Task: estimate the DFT (r2SCAN) result for interstitial C in PbZrO3 (space group Pbam).
Answer: nearest-neighbour C–O distance, charge state +4 1.29 Å and nearest-neighbour C–O distance, charge state -2 1.47 Å